Relaxed structures from a DFT study of these cases:
- C on O's site with added F near the interface of amorphous HfO2 on amorphous InGaZnO4
- C on O's site near the interface of amorphous HfO2 on amorphous InGaZnO4

They can include metastable forms and reference structures, such as a clean host or a free molecule. Learned potentials proposed many of the starting structures, and made any amorphous part.

A periodic cell (CFGa20Hf40In20O159Zn20, charge +2, net moment 1 μB), relaxed in HSE06:
261
Lattice="11 0 0 0 11 0 0 0 26.3517" pbc="T T T"
O 7.928 1.061 0.069
O 6.06 8.383 0.117
In 1.741 9.288 0.242
O 5.245 0.069 0.441
O 4.38 5.668 0.432
Ga 0.834 4.326 0.685
O 3.438 8.235 0.669
O 10.316 5.537 0.78
In 9.621 2.062 0.93
Zn 5.269 2.004 1.016
O 0.196 7.895 1.175
O 7.664 9.752 1.516
Zn 6.963 7.446 1.589
O 7.152 5.369 1.742
In 1.895 1.015 1.847
In 4.889 9.55 1.776
O 0.748 2.806 1.936
In 9.703 9.477 1.904
O 0.783 10.222 1.863
O 1.796 5.368 1.956
Zn 7.322 0.579 2.074
O 3.639 2.161 2.138
Ga 9.001 5.465 2.143
In 3.649 6.543 2.164
O 6.604 2.358 2.443
O 8.723 7.37 2.386
O 9.325 0.762 2.623
O 9.224 3.625 2.587
Ga 0.683 6.778 2.567
O 3.262 10.492 2.687
Zn 2.91 3.763 2.841
O 5.32 7.729 2.764
Zn 6.189 4.151 3.007
O 2.071 7.764 3.226
O 5.851 10.825 3.368
O 4.463 4.83 3.47
Ga 1.789 9.626 3.505
Zn 4.295 0.994 3.641
O 10.432 5.892 3.625
In 0.077 3.813 3.723
Zn 8.215 2.461 3.919
O 10.289 9.193 3.943
O 1.255 0.601 4.032
In 10.242 0.28 4.541
O 1.934 4.004 4.523
In 9.089 7.528 4.588
In 5.811 7.316 4.716
Ga 6.865 10.418 4.806
O 7.451 6.047 4.92
O 7.328 8.704 4.922
O 6.795 3.302 5.043
O 10.14 2.624 5.099
O 8.214 0.68 5.178
O 3.904 6.665 5.176
O 2.493 9.574 5.24
O 3.803 1.866 5.33
In 3.611 4.615 5.532
In 2.129 0.608 5.976
Ga 3.079 8.051 6.013
Zn 5.515 2.13 6.071
Ga 7.157 4.714 6.153
O 5.977 0.102 6.286
O 0.107 10.578 6.382
O 9.826 7.438 6.565
O 4.837 8.474 6.697
Ga 10.643 3.078 6.822
Zn 0.307 8.681 6.835
Ga 7.79 0.956 7.038
O 5.497 5.036 6.951
O 1.799 7.467 7.131
O 1.035 1.923 7.327
O 0.019 4.775 7.418
Ga 4.896 10.156 7.449
O 8.342 4.792 7.549
O 3.065 4.351 7.553
O 9.255 2.126 7.651
O 6.566 2.203 7.731
Ga 9.673 6.064 7.742
Zn 5.584 6.975 7.654
O 3.164 10.713 7.66
Zn 1.694 5.71 7.916
O 8.505 10.491 7.87
In 10.464 0.306 8.21
Zn 2.275 2.69 8.587
O 7.216 7.302 8.607
Ga 4.708 4.479 8.707
O 0.578 9.446 8.856
In 8.038 3.29 9.047
O 5.782 10.384 9.02
O 4.545 6.353 9.198
In 7.577 9.225 9.187
Ga 2.302 10.152 9.238
Zn 5.585 1.376 9.433
O 4.129 2.805 9.371
O 10.104 6.619 9.519
O 1.999 6.025 9.849
O 6.314 4.481 9.886
O 2.016 0.776 9.963
O 9.959 0.947 10.028
O 3.533 9.001 10.008
Ga 10.792 8.329 10.154
O 1.307 3.17 10.311
O 7.214 1.871 10.384
In 6.387 6.549 10.435
Ga 3.269 7.214 10.378
O 9.184 9.175 10.616
O 8.979 3.846 10.897
Zn 0.454 1.544 10.972
Ga 9.595 5.548 11.026
O 6.414 8.699 11.005
O 4.771 0.708 11.139
Ga 1.564 4.778 11.089
Ga 4.907 9.889 11.059
In 3.257 2.09 11.259
O 1.165 8.12 11.321
In 8.526 0.686 11.436
Zn 6.87 3.366 11.68
O 8.134 6.461 11.679
O 4.497 6.771 11.815
O 3.099 4.183 11.952
O 0.125 5.375 12.068
O 1.654 10.452 12.449
In 8.283 8.515 12.459
O 10.291 1.116 12.665
C 1.742 0.57 12.808
Ga 4.336 5.201 12.76
O 4.321 9.486 12.782
O 7.635 10.501 12.903
O 7.72 2.146 13.078
O 5.995 4.457 13.052
Ga 0.985 8.375 13.118
In 9.637 2.952 13.338
Zn 5.378 8.055 13.344
O 10.21 8.792 13.394
F 3.653 2.089 13.456
Zn 7.501 5.78 13.638
O 1.759 6.702 13.661
O 0.798 3.352 13.939
O 9.334 4.912 13.897
O 7.09 7.639 13.884
Zn 10.148 10.596 13.995
Hf 0.419 5.297 14.207
Zn 3.628 9.981 14.433
Hf 7.16 0.732 14.465
O 4.185 5.622 14.585
Hf 2.02 1.829 14.786
O 1.849 8.873 14.803
O 0.492 0.146 15.324
O 5.948 2.248 15.321
O 4.536 8.329 15.339
O 8.786 0.215 15.377
Hf 2.9 7.086 15.36
O 9.223 2.804 15.496
Hf 5.355 4.17 15.466
O 7.096 5.154 15.561
O 3.15 0.322 15.668
O 5.85 10.719 15.705
O 10.348 6.115 15.788
O 3.441 2.982 15.901
O 1.771 5.435 15.957
Hf 8.984 4.66 16.151
O 0.927 2.266 16.397
Hf 10.119 1.302 16.548
Hf 4.698 1.296 16.652
Hf 5.807 8.942 16.837
Hf 1.075 9.683 16.756
O 7.459 7.907 17.016
O 2.241 7.824 17.164
O 10.677 8.221 17.233
O 5.365 4.346 17.434
O 10.852 4.306 17.484
Hf 0.568 6.371 17.486
Hf 1.962 3.466 17.618
O 10.471 10.665 17.756
O 8.225 4.759 17.948
O 4.967 7.402 17.889
O 5.982 1.505 18.137
Hf 6.655 6.101 18.245
O 2.249 10.35 18.19
O 9.369 1.974 18.28
O 3.515 2.193 18.275
Hf 8.946 8.689 18.267
O 5.027 9.973 18.423
O 2.068 5.269 18.643
O 7.885 10.351 18.574
O 1.119 2.363 19.049
Hf 3.445 8.547 19.047
Hf 5.259 3.217 19.265
Hf 9.961 3.745 19.273
O 10.545 6.105 19.294
O 8.048 7.184 19.34
Hf 9.663 0.399 19.645
Hf 2.547 0.888 19.726
O 1.583 7.853 19.727
Hf 6.332 0.254 19.824
O 5.778 5.305 19.79
O 9.95 9.113 19.973
O 6.841 2.516 20.281
O 4.571 1.283 20.398
O 8.63 4.676 20.445
Hf 1.344 5.855 20.459
O 0.539 0.189 20.56
O 4.208 7.617 20.646
O 2.997 9.964 20.572
O 9.741 2.185 20.729
O 4.118 3.815 20.814
O 8.113 0.171 20.945
O 0.346 4.161 20.853
Hf 9.226 6.534 20.965
Hf 0.724 9.179 21.11
O 6.008 9.877 21.431
O 2.306 1.95 21.486
Hf 4.647 5.719 21.635
Hf 7.607 3.576 21.822
O 0.108 7.045 21.765
Hf 0.405 2.277 21.869
O 8.009 7.786 21.938
O 2.535 5.963 22.029
O 6.499 5.215 22.289
Hf 4.177 9.216 22.257
Hf 4.156 2.329 22.359
Hf 7.924 9.746 22.416
O 2.078 8.708 22.596
O 10.111 9.557 22.578
O 4.074 0.208 22.847
O 8.894 5.462 22.814
O 6.195 2.464 22.93
O 5.076 7.372 23.077
O 4.144 4.29 23.222
O 8.786 2.809 23.286
O 0.581 0.818 23.44
O 0.446 3.389 23.542
Hf 1.534 6.989 23.497
Hf 7.234 6.703 23.583
O 8.531 0.059 24.037
O 7.215 8.758 24.11
O 3.295 2.106 24.326
Hf 9.699 4.385 24.382
Hf 10.414 10.41 24.403
O 3.981 9.247 24.497
O 6.152 0.31 24.565
Hf 7.343 1.988 24.594
O 0.086 6.012 24.563
O 2.944 6.344 24.725
Hf 4.158 0.219 24.875
O 5.888 5.845 24.905
O 0.64 8.601 24.908
Hf 1.216 2.04 24.98
Hf 3.978 4.324 25.185
O 8.518 6.386 25.191
Hf 4.583 7.411 25.318
O 8.174 3.662 25.55
O 5.547 3.071 25.769
Hf 7.29 10.016 25.788
O 10.857 0.747 25.939
O 10.71 3.262 25.914
Hf 10.17 7.258 25.86
O 9.323 9.218 25.904
O 2.22 3.693 25.983
O 2.405 0.333 26.095
Zn 6.751 4.761 26.297

A periodic cell (CFGa20Hf40In20O159Zn20, charge +2, net moment 1 μB), relaxed in HSE06:
261
Lattice="11 0 0 0 11 0 0 0 26.3517" pbc="T T T"
O 7.938 1.078 0.077
O 6.069 8.39 0.122
In 1.747 9.301 0.251
O 5.266 0.068 0.441
O 4.385 5.675 0.431
Ga 0.834 4.341 0.674
O 3.445 8.245 0.674
O 10.316 5.543 0.765
In 9.642 2.053 0.945
Zn 5.296 2.001 1.016
O 0.192 7.904 1.19
O 7.682 9.757 1.522
Zn 6.974 7.448 1.587
O 7.159 5.37 1.74
In 1.912 1.025 1.85
In 4.911 9.554 1.785
O 0.758 2.809 1.917
O 1.801 5.387 1.946
In 9.716 9.479 1.94
O 0.799 10.226 1.879
Zn 7.349 0.576 2.105
O 3.657 2.175 2.131
Ga 9.011 5.465 2.134
In 3.658 6.554 2.161
O 8.723 7.364 2.405
O 6.605 2.342 2.472
O 9.347 0.755 2.645
O 9.232 3.625 2.565
Ga 0.697 6.797 2.585
O 3.288 10.519 2.671
Zn 2.934 3.785 2.813
O 5.331 7.724 2.765
Zn 6.217 4.141 3.009
O 2.087 7.782 3.243
O 5.867 10.815 3.384
O 4.496 4.831 3.467
Ga 1.838 9.654 3.515
Zn 4.334 1.025 3.639
O 10.446 5.891 3.621
In 0.092 3.814 3.698
Zn 8.253 2.458 3.944
O 1.269 0.596 4.04
O 10.277 9.179 3.985
O 1.95 4.011 4.486
In 10.265 0.262 4.589
In 9.086 7.494 4.609
In 5.826 7.237 4.704
Ga 6.861 10.369 4.825
O 7.31 8.65 4.933
O 10.113 2.633 5.048
O 7.473 5.985 4.96
O 6.832 3.26 5.09
O 8.227 0.616 5.192
O 3.918 6.638 5.177
O 2.593 9.617 5.226
O 3.852 1.904 5.338
In 3.63 4.572 5.522
In 2.159 0.624 5.986
Ga 3.082 8.046 5.974
Zn 5.573 2.076 6.094
Ga 7.179 4.662 6.219
O 5.993 0.05 6.318
O 0.148 10.611 6.446
O 9.767 7.398 6.6
O 4.812 8.452 6.73
Ga 10.64 3.091 6.765
Zn 0.227 8.675 6.848
O 5.51 5.019 6.976
O 1.753 7.466 7.021
Ga 7.855 0.887 7.051
O 1.114 2.055 7.181
O 10.988 4.777 7.416
O 3.063 4.418 7.537
Ga 4.886 10.124 7.478
O 9.304 2.085 7.585
O 8.322 4.705 7.654
Zn 5.589 6.966 7.655
O 3.177 10.748 7.704
O 6.612 2.114 7.784
Zn 1.66 5.745 7.841
Ga 9.613 6.024 7.783
O 8.587 10.457 7.921
In 10.55 0.325 8.346
Zn 2.248 2.785 8.511
O 7.224 7.286 8.615
Ga 4.707 4.512 8.722
O 0.507 9.254 8.813
In 8.107 3.101 9.132
O 5.79 10.342 9.056
O 4.529 6.374 9.215
In 7.605 9.205 9.2
Ga 2.2 10.1 9.183
Zn 5.468 1.387 9.383
O 4.05 2.867 9.37
O 1.361 0.637 9.614
O 10.043 6.553 9.57
O 1.946 6.025 9.805
O 6.287 4.492 9.928
O 9.619 1.24 9.98
O 3.446 8.981 9.968
Ga 10.764 8.245 10.171
O 1.34 3.134 10.354
In 6.37 6.553 10.439
Ga 3.218 7.203 10.371
O 6.979 1.882 10.499
O 9.194 9.169 10.652
O 4.321 0.631 10.819
Zn 0.251 1.601 10.931
O 8.92 3.811 11.014
O 6.389 8.692 11.012
Ga 4.848 9.877 10.953
Ga 1.513 4.812 11.072
Ga 9.524 5.525 11.081
In 3.167 2.229 11.287
O 1.147 8.087 11.346
In 8.376 0.726 11.495
Zn 6.783 3.429 11.708
O 8.09 6.467 11.727
O 4.436 6.828 11.837
O 3.049 4.278 11.975
O 0.086 5.362 12.077
O 1.664 10.514 12.355
In 8.273 8.534 12.486
O 10.245 1.12 12.63
C 1.78 0.633 12.694
O 4.383 9.613 12.741
Ga 4.299 5.271 12.796
O 7.578 10.504 12.956
O 7.673 2.159 13.118
O 5.944 4.496 13.102
Ga 0.953 8.36 13.131
In 9.595 2.974 13.309
Zn 5.386 8.138 13.284
F 3.677 2.149 13.435
O 10.194 8.809 13.419
Zn 7.473 5.82 13.685
O 1.726 6.696 13.681
O 0.777 3.34 13.917
O 9.313 4.926 13.916
O 7.062 7.68 13.912
Zn 10.172 10.627 13.982
Hf 0.404 5.283 14.227
Zn 3.603 9.994 14.384
Hf 7.178 0.748 14.532
O 4.156 5.639 14.624
Hf 2.027 1.842 14.771
O 1.844 8.896 14.771
O 0.519 0.177 15.302
O 4.507 8.36 15.304
O 8.823 0.207 15.395
O 5.943 2.26 15.351
Hf 2.884 7.104 15.364
O 9.2 2.804 15.49
Hf 5.337 4.179 15.472
O 3.166 0.344 15.628
O 7.079 5.176 15.589
O 5.86 10.732 15.738
O 10.33 6.119 15.8
O 3.437 2.995 15.897
O 1.754 5.434 15.966
Hf 8.97 4.658 16.163
O 0.937 2.296 16.377
Hf 10.138 1.329 16.548
Hf 4.69 1.301 16.665
Hf 5.785 8.933 16.816
Hf 1.069 9.701 16.753
O 7.44 7.913 17.022
O 2.216 7.841 17.153
O 10.664 8.24 17.231
O 5.351 4.35 17.442
O 10.838 4.31 17.484
Hf 0.552 6.383 17.489
Hf 1.965 3.485 17.615
O 10.502 10.696 17.752
O 4.936 7.394 17.86
O 8.211 4.759 17.959
O 5.981 1.509 18.145
Hf 6.644 6.104 18.236
O 2.265 10.365 18.17
O 9.364 1.984 18.276
O 3.513 2.206 18.275
Hf 8.932 8.69 18.272
O 5.036 9.963 18.42
O 2.058 5.284 18.642
O 7.903 10.369 18.578
O 1.116 2.371 19.035
Hf 3.445 8.556 19.047
Hf 5.26 3.224 19.271
Hf 9.96 3.749 19.278
O 10.538 6.115 19.296
O 8.039 7.188 19.341
Hf 9.664 0.407 19.64
Hf 2.545 0.899 19.727
O 1.581 7.864 19.723
Hf 6.336 0.261 19.826
O 5.774 5.317 19.79
O 9.952 9.124 19.967
O 6.842 2.526 20.286
O 4.571 1.292 20.398
O 8.633 4.682 20.451
Hf 1.341 5.866 20.462
O 0.544 0.195 20.555
O 4.212 7.629 20.642
O 2.999 9.976 20.565
O 9.748 2.188 20.725
O 4.118 3.825 20.817
O 8.115 0.182 20.948
O 0.349 4.168 20.853
Hf 9.221 6.542 20.968
Hf 0.722 9.188 21.111
O 6.009 9.887 21.432
O 2.305 1.962 21.484
Hf 4.649 5.731 21.635
Hf 7.606 3.588 21.828
O 0.106 7.055 21.764
Hf 0.404 2.286 21.876
O 8.011 7.8 21.94
O 2.536 5.975 22.028
O 6.5 5.23 22.289
Hf 4.179 9.227 22.257
Hf 4.158 2.339 22.361
Hf 7.925 9.76 22.421
O 2.08 8.719 22.594
O 10.115 9.567 22.58
O 4.077 0.219 22.849
O 8.895 5.475 22.817
O 6.199 2.476 22.936
O 5.075 7.386 23.075
O 4.146 4.301 23.222
O 8.8 2.815 23.279
O 0.585 0.829 23.443
O 0.455 3.401 23.544
Hf 1.539 7.001 23.5
Hf 7.237 6.718 23.586
O 8.539 0.072 24.041
O 7.212 8.774 24.113
O 3.301 2.117 24.328
Hf 9.705 4.397 24.381
Hf 10.419 10.417 24.409
O 3.986 9.259 24.498
O 6.161 0.322 24.565
Hf 7.357 1.997 24.594
O 0.089 6.026 24.561
O 2.948 6.358 24.726
Hf 4.168 0.23 24.878
O 5.89 5.859 24.904
O 0.65 8.612 24.915
Hf 1.222 2.048 24.983
Hf 3.983 4.332 25.185
O 8.521 6.412 25.192
Hf 4.587 7.424 25.32
O 8.166 3.687 25.527
O 5.55 3.08 25.776
Hf 7.299 10.029 25.796
O 10.87 0.748 25.944
O 10.707 3.264 25.911
Hf 10.175 7.273 25.863
O 9.329 9.228 25.9
O 2.22 3.709 25.977
O 2.416 0.344 26.099
Zn 6.748 4.771 26.297

A periodic cell (CFGa20Hf40In20O159Zn20, charge +1), relaxed in HSE06:
261
Lattice="11 0 0 0 11 0 0 0 26.3517" pbc="T T T"
O 7.869 1.019 0.054
O 6.053 8.397 0.079
In 1.715 9.312 0.243
O 5.178 0.076 0.466
O 4.355 5.727 0.453
Ga 0.871 4.351 0.738
O 3.427 8.28 0.685
In 9.488 2.16 0.891
O 10.368 5.599 0.872
Zn 5.242 2.009 1.011
O 0.201 7.974 1.122
O 7.643 9.753 1.513
Zn 7.007 7.516 1.569
O 7.196 5.427 1.694
In 4.837 9.566 1.811
O 0.745 10.3 1.842
In 1.885 1.046 1.907
In 9.7 9.563 1.862
O 0.848 2.894 2.034
O 1.843 5.418 1.967
Zn 7.279 0.571 2.059
O 3.664 2.141 2.183
Ga 9.005 5.517 2.24
In 3.64 6.612 2.232
O 8.805 7.456 2.303
O 6.652 2.405 2.361
Ga 0.654 6.794 2.475
O 9.277 0.836 2.606
O 9.252 3.663 2.634
O 5.385 7.755 2.739
O 3.209 10.453 2.802
Zn 2.906 3.759 2.854
Zn 6.198 4.196 2.875
O 1.974 7.849 3.146
O 4.5 4.851 3.405
O 5.857 10.838 3.374
Ga 1.629 9.646 3.548
O 10.472 5.941 3.635
Zn 4.249 0.934 3.687
Zn 8.157 2.47 3.848
In 0.113 3.872 3.805
O 10.325 9.301 3.921
O 1.225 0.641 4.056
O 7.722 6.005 4.521
In 9.158 7.614 4.534
In 10.202 0.393 4.552
O 2.004 4.051 4.571
In 5.869 7.212 4.681
O 3.757 6.864 4.828
Ga 6.864 10.404 4.817
O 6.772 3.308 5.026
O 7.328 8.681 4.978
O 8.176 0.726 5.173
O 10.195 2.631 5.159
O 3.759 1.73 5.361
In 3.7 4.858 5.436
O 2.124 9.501 5.389
Ga 7.285 4.839 5.878
In 2.035 0.666 6.034
Zn 5.433 2.207 6.05
Ga 3.035 8.039 5.989
O 5.676 5.678 6.245
O 5.982 0.145 6.269
O 10.996 10.736 6.421
O 9.902 7.521 6.519
O 4.749 8.532 6.64
Zn 0.427 8.791 6.69
Ga 10.65 3.047 6.9
Ga 7.738 1.04 7.031
O 1.845 7.407 7.208
O 0.081 4.78 7.264
O 3.391 4.519 7.443
O 8.336 4.863 7.385
Ga 4.85 10.207 7.365
O 1.027 1.929 7.517
Ga 9.751 6.058 7.59
Zn 5.604 7.052 7.62
O 9.202 2.191 7.747
O 6.463 2.267 7.714
O 3.158 10.832 7.709
Zn 1.768 5.582 7.847
O 8.489 10.609 7.887
In 10.419 0.368 8.323
O 7.251 7.277 8.575
O 0.614 9.49 8.751
In 7.851 3.47 8.946
O 5.832 10.359 8.898
Zn 2.139 2.378 9.048
Ga 4.262 4.629 9.125
In 7.683 9.18 9.052
O 4.6 6.568 9.198
Ga 2.293 10.181 9.243
Zn 5.42 1.589 9.437
O 10.216 6.46 9.375
O 3.921 2.862 9.629
O 2.458 5.537 9.801
O 6.12 4.561 9.878
Ga 10.855 8.18 9.854
O 3.545 9.04 9.986
O 2.015 0.677 10.21
O 10.045 0.76 10.271
O 7.109 2.003 10.311
Ga 3.196 7.222 10.348
O 0.912 3.183 10.376
In 6.394 6.614 10.437
O 9.291 8.96 10.396
Ga 5.084 9.9 10.599
O 8.837 3.901 10.799
O 1.351 7.769 10.861
Ga 9.64 5.517 10.969
O 6.51 8.787 10.958
O 4.895 0.601 11.09
Zn 0.519 1.483 11.239
Ga 1.598 4.622 11.186
In 8.373 0.827 11.355
O 8.174 6.461 11.58
Zn 6.871 3.506 11.669
O 4.485 6.965 11.847
In 3.377 1.77 11.921
O 0.17 5.502 12.028
O 3.035 4.322 12.251
In 8.411 8.492 12.313
Ga 1.122 8.163 12.675
Ga 4.322 5.391 12.822
C 2.323 9.687 12.891
O 8.367 10.528 12.927
O 7.737 2.094 13.006
O 5.988 4.566 13.046
O 3.599 9.612 12.965
O 10.746 1.299 13.065
O 10.401 8.555 13.123
O 1.747 10.784 13.107
In 9.595 2.972 13.44
Zn 5.328 8.223 13.44
F 5.878 10.406 13.41
Zn 7.508 5.872 13.671
O 1.846 6.814 13.73
O 7.107 7.731 13.701
Zn 10.187 10.395 13.786
O 9.32 4.946 13.87
O 0.765 3.481 14.018
Hf 0.442 5.405 14.202
Hf 7.034 0.672 14.448
Hf 1.467 1.517 14.446
O 4.294 5.801 14.648
Zn 3.854 10.086 14.934
O 5.914 2.298 15.198
O 2.045 8.968 15.234
O 3.071 0.718 15.428
O 4.698 8.383 15.391
O 0.24 10.929 15.361
O 8.525 0.161 15.541
O 9.119 2.777 15.521
Hf 5.35 4.253 15.464
Hf 2.96 7.183 15.496
O 7.131 5.227 15.584
O 10.34 6.112 15.795
O 1.768 5.491 15.949
O 5.675 10.82 15.918
O 3.571 3.276 16.01
Hf 8.982 4.66 16.155
O 0.817 2.118 16.252
Hf 9.931 1.2 16.552
Hf 4.585 1.511 16.604
Hf 0.986 9.585 16.842
O 7.482 7.777 17.014
Hf 5.963 9.093 17.109
O 10.644 8.127 17.304
O 10.844 4.244 17.436
O 2.257 7.7 17.368
Hf 1.881 3.399 17.454
O 5.501 4.39 17.466
Hf 0.571 6.299 17.502
O 10.248 10.579 17.813
O 8.29 4.748 17.978
O 5.025 7.49 17.977
O 5.889 1.551 18.137
Hf 6.671 6.082 18.221
O 2.176 10.372 18.187
O 9.301 1.935 18.318
O 3.431 2.224 18.273
Hf 8.903 8.64 18.281
O 7.44 10.049 18.363
O 2.03 5.136 18.644
O 4.865 10.001 18.621
O 1.022 2.288 18.96
Hf 3.419 8.521 19.094
Hf 5.22 3.267 19.274
Hf 9.973 3.709 19.267
O 10.555 6.013 19.324
O 8.077 7.138 19.374
Hf 9.742 0.409 19.698
Hf 2.497 0.894 19.713
Hf 6.206 0.25 19.776
O 5.76 5.329 19.813
O 1.553 7.808 19.802
O 9.917 9.138 19.983
O 6.778 2.542 20.297
O 4.504 1.298 20.41
O 8.653 4.629 20.484
Hf 1.353 5.787 20.46
O 0.544 0.193 20.618
O 2.894 9.949 20.614
O 4.179 7.615 20.705
O 8.069 0.076 20.753
O 9.726 2.163 20.782
O 4.082 3.843 20.84
O 0.349 4.109 20.882
Hf 9.226 6.494 20.992
Hf 0.726 9.15 21.137
O 2.269 1.984 21.47
O 5.967 9.905 21.48
Hf 4.63 5.728 21.655
Hf 7.558 3.581 21.826
O 0.09 7.012 21.791
Hf 0.387 2.27 21.919
O 7.992 7.772 21.934
O 2.514 5.944 22.054
O 6.484 5.224 22.311
Hf 4.137 9.222 22.287
Hf 4.113 2.338 22.37
Hf 7.896 9.739 22.365
O 2.05 8.688 22.639
O 10.087 9.582 22.569
O 4.017 0.213 22.86
O 6.153 2.446 22.936
O 8.877 5.476 22.858
O 5.07 7.388 23.118
O 8.722 2.843 23.319
O 4.133 4.291 23.251
O 0.587 0.82 23.477
Hf 1.499 6.969 23.51
O 0.401 3.391 23.591
Hf 7.213 6.717 23.597
O 8.485 0.089 23.979
O 7.237 8.767 24.087
O 3.261 2.105 24.334
Hf 9.687 4.378 24.41
Hf 10.367 10.43 24.398
O 3.931 9.254 24.518
O 6.1 0.3 24.577
Hf 7.287 1.975 24.601
O 0.047 6.016 24.601
O 2.918 6.343 24.737
Hf 4.108 0.226 24.887
O 5.864 5.832 24.913
O 0.591 8.62 24.905
Hf 1.195 2.046 25.036
Hf 3.987 4.352 25.216
O 8.475 6.34 25.243
Hf 4.552 7.413 25.35
O 8.233 3.574 25.664
O 5.559 3.08 25.766
Hf 7.255 10.009 25.774
O 10.767 0.795 25.932
Hf 10.131 7.272 25.883
O 9.281 9.238 25.886
O 10.738 3.312 25.984
O 2.242 3.689 26.021
O 2.357 0.37 26.121
Zn 6.834 4.806 26.259
